Calculated properties

| Compound | Symmetry | Method | Remark | Magnetic moment [μB/atom] |
|---|---|---|---|---|
| Ba2RuO5 | I4mm | r2SCAN meta-GGA | - | 0.00 |
| LiAlC2O6 | R-3 | r²SCAN+U | - | 0.00 |
| Pr4Ge2I3 | P-3m1 | rev-vdW-DF2 | 4f moments left out | 0.00 |
| Cu2NaTe2 | P-3m1 | r²SCAN+rVV10 | - | 0.00 |
| Hg2CuBSe4 | I-4 | r2SCAN meta-GGA | - | 0.00 |
| TiZr2O6 | P4_2/mnm | HSE06 hybrid DFT | - | 0.00 |
| Co2Ge3 | C2/c | r2SCAN meta-GGA | the magnetic order is undecided | 0.03 |
| tetragonal zircon bismuth vanadate | - | HSE06 hybrid DFT | - | 0.00 |
| GaTiTaO6 | P42nm | r2SCAN meta-GGA | - | 0.00 |
| Th2N2S | P-3m1 | r2SCAN meta-GGA | - | 0.00 |
| YPdZn | Pnma | r2SCAN meta-GGA | - | 0.00 |
| Ti4InS8 | F-43m | r2SCAN meta-GGA | - | 0.00 |